Computed values

Compound & Space group & Case & Method & Remark & Result \\
\hline
OsO3 & Pm-3m, No. 221 & - & r2SCAN meta-GGA & - & isotropic Poisson ratio (VRH) 0.288; polycrystalline longitudinal elastic wave velocity v_l 7.480 km/s; transverse elastic wave velocity in the polycrystal 4.084 km/s; elastic-constant Debye temperature T_D 577.2 K \\
Ta3VO10 & Pm, No. 6 & +0.8% biaxial strain in the (001) plane & PET-OMat-S+D3(BJ) (machine-learned potential) & - & V/N 13.7 Å3/atom \\
NbP & P63/mmc, No. 194 & started as wurtzite & GGA-PBE & doubtful: it includes the strain energy of another functional's geometry & relative total energy (Pnma phase taken as zero) 316.5 meV per atom \\
ordered Ba0.5Sr0.5TiO3 & P4mm, No. 99 & - & PET-OMAD-S (machine-learned potential) & without LO-TO splitting & highest Γ-point phonon frequency 743 cm-1 \\